Simulation summary

According to detailed balance with unit sticking on optB88-vdW//rev-vdW-DF2, Ru(C6H6)(chd) adsorbed on Al-terminated RuAl(100) (chd: 1,3-cyclohexadiene) (remark: the same calculation in rev-vdW-DF2 missed its lab check on binding energies) has a lg(k_des/s⁻¹) at T = 200 °C of 9.9, a lg(k_des/s⁻¹) at T = 300 °C of 11.1 and a lg(k_des/s⁻¹) at T = 400 °C of 12.0.
According to r²SCAN, an In atom (bonded to 6 O at 2.12 to 2.36 Å) in reduced-density amorphous InGaZnO4 (ρ = 5.24 g cm⁻³) (quenched sample no. 2, free of defects) (remark: such values missed their lab check, which had only other elements; a learned potential made the glass) has a ¹¹⁵In nuclear quadrupole coupling constant (C_Q) of 99 MHz and an EFG asymmetry parameter η of 0.84.
At the HSE06 on r²SCAN+rVV10 geometries level, wurtzite GaN co-doped with Zn (4.17% of cation sites) and Zr (4.17% of cation sites) (zero stress, single Ga44Zn2Zr2N48 SQS, lowest-energy unconstrained switching path found, 48 f.u. reversed) shows a calculated energy band gap (at the transition state) of 2.94 eV.
At the PBEsol + Landauer transport level, the Si-terminated fluorite CoSi2(111) / about 5 Å of melt-quenched TaN / Si-terminated fluorite CoSi2(111) junction (the lowest in energy of 3 small samples, listed from the bottom up, close-packed rows parallel, the two leads aligned) (remark: the same calculation in r2SCAN missed its lab check on sharp joins of pure metals; a learned potential made the glass; the film has reacted with the leads) shows an ASR (area-specific resistance) of 3.47 fΩ m², an average electron reflection coefficient of 74.2 % and an areal Landauer conductance of 0.2139 ×10¹⁵ S/m².